Calculated properties

revTPSS gives tetragonal MgPb3O4 (magnesium lead oxide) in P4mm a m_h* (harmonic average over directions) of 1.853 m_e.

PBEsol predicts that orthorhombic Ge2CO6 in C222 (remark: doubtful) has a m_h* (harmonic average over directions) of 3.362 m_e.

MS2 gives a sheet of HfS2 (+2.25% biaxial strain in its plane) a m_h* (harmonic average over directions) of 0.280 m_e, an E(ε) − E(0) of 10.74 meV per atom and an average in-plane stress (tensile positive) of 2.096 N/m.

LDA predicts that K2O in Fm-3m (remark: doubtful) has a m_h* (harmonic average over directions) of 3.566 m_e.

r²SCAN predicts that orthorhombic LiAlHf2O6 (lithium aluminum hafnium oxide) in Pmm2 (on the lattice of LiAlTi2O6) has a m_h* (harmonic average over directions) of 2.766 m_e.

PBEsol predicts that monoclinic ordered Sn0.5Si0.5O2 in C2 (+0.8% uniaxial strain along [010]) (remark: doubtful) has a m_h* (harmonic average over directions) of 6.668 m_e.

WC gives AcBr3 in P63/m (remark: doubtful) a m_h* (harmonic average over directions) of 0.953 m_e.

LDA predicts that a sheet of HfZrSn2Se8 (on the lattice of HfZrSn2S8) has a m_h* (harmonic average over directions) of 0.228 m_e.

optB88-vdW gives tetragonal CdHgBr2I2 in P-4m2 (remark: doubtful) a m_h* (harmonic average over directions) of 0.628 m_e.

PBEsol predicts that rhombohedral CdTi2SnO6 (cadmium titanium tin oxide) in R3 has a m_h* (harmonic average over directions) of 2.779 m_e.

LDA predicts that tetragonal Ge2ZrSiO6 in P4/mmm (remark: doubtful) has a m_h* (harmonic average over directions) of 1.446 m_e.

GFN1-xTB (tight binding) gives 15R-SiC (+1% uniaxial strain along [0001]) a m_h* (harmonic average over directions) of 0.996 m_e, an E(ε) − E(0) of 1.492 meV per atom and a tension-positive uniaxial stress of 4.198 GPa. As measured, unstrained SiC (4H, P63mc) has a hole mass of 1 m_e (300 K).

PBE gives orthorhombic La4N2Se3 in Pnnm (on the lattice of La4N2S3) a m_h* (harmonic average over directions) of 0.996 m_e.

LDA predicts that laffittite (AgHgAsS3) (remark: doubtful) has a m_h* (harmonic average over directions) of 0.670 m_e.

vdW-DF-C09 predicts that orthorhombic K2S (potassium sulfide) in Pnma (on the lattice of Rb2S) (remark: doubtful) has a m_h* (harmonic average over directions) of 3.201 m_e.

r²SCAN predicts that trigonal La2Y2Lu2O9 (lanthanum yttrium lutetium oxide) in P3m1 (-1.2% uniaxial strain along [0001]) (remark: doubtful) has a m_h* (harmonic average over directions) of 4.947 m_e.

PBE predicts that KYTi2O6 in P4/mmm (remark: doubtful) has a m_h* (harmonic average over directions) of 1.190 m_e.

PBEsol gives monoclinic ordered Hg0.125Zn0.875Te in Pm (+3% biaxial strain in the (010) plane) a m_h* (harmonic average over directions) of 0.135 m_e, an E(ε) − E(0) of 14.06 meV per atom and a mean in-plane normal stress in the tension-positive convention of 2.618 GPa.

PBE predicts that rhombohedral Ni2Ti2N3F3 in R3 (+2% biaxial strain in the (0001) plane, other dimensions held) (remark: doubtful) has a m_h* (harmonic average over directions) of 3.490 m_e.

PBEsol predicts that tetragonal LiInSe2 (lithium indium selenide) in P-4m2 has a m_h* (harmonic average over directions) of 0.390 m_e, a Hill shear modulus of 13.71 GPa, an E_VRH of 36.46 GPa, a single-crystal elastic constant C11 of 70.28 GPa and a single-crystal elastic constant C12 of 16.84 GPa.

PBEsol predicts that orthorhombic SiO2 in Cmcm (+1% biaxial strain in the (100) plane, other dimensions held) (remark: doubtful) has a m_h* (harmonic average over directions) of 2.040 m_e.

vdW-DF-cx gives orthorhombic HfSiO4 in Cmmm a m_h* (harmonic average over directions) of 1.628 m_e.

PBEsol gives trigonal PbGeSi2O8 in P3m1 a m_h* (harmonic average over directions) of 2.723 m_e.

PBE gives rhombohedral TiSi5C6 in R3 a m_h* (harmonic average over directions) of 1.600 m_e.